Simulation summary

DFT-r2SCAN predicts that Al2Be3Si6O18 [P6/mcc, hexagonal] has a ΔHf of -3.08 eV per atom. Experimentally, it has a formation enthalpy of -9007 kJ/mol, or -3.2188 eV/atom (beryl, 298 K).